Simulation summary

orthorhombic chromium tetraphosphide (CrP4) [Immm] by r2SCAN (remark: doubtful: it relaxed to a cell whose proportions differ from the given one's by over 8%) => formation energy 0.06 eV per atom
Pb2CdS2Se [I4/mmm] by PBEsol => formation energy -0.51 eV per atom
tetragonal La4SnPb3O4 [I4mm] by GAM => formation energy -1.86 eV per atom
cubic AuCu4In [F-43m] by SevenNet-0 (machine-learned potential) => formation energy 0.00 eV per atom
orthorhombic PtSi2 [Pnnm] by PBEsol => formation energy -0.50 eV per atom
La2NiCuGe2 [P-6m2] by PET-OMat-S (machine-learned potential) => formation energy -0.69 eV per atom
monoclinic Mg2AlGeP [P21/m] by r2SCAN => formation energy -0.38 eV per atom
cubic AgCaCoH6 [F-43m] by PBEsol => formation energy -0.31 eV per atom
orthorhombic Pd4Sn [Cmmm] by LDA (remark: doubtful: it includes the strain energy of another functional's geometry) => formation energy -0.24 eV per atom
tetragonal trilithium vanadate (Li3VO4) [I-42m] by RPA@r2SCAN => formation energy -2.46 eV per atom
monoclinic Mg2Nb2Se7 [C2/m] by LDA => formation energy -0.64 eV per atom
cubic PtGeS [P213] by PET-MAD-S 1.6 (machine-learned potential) => formation energy -0.69 eV per atom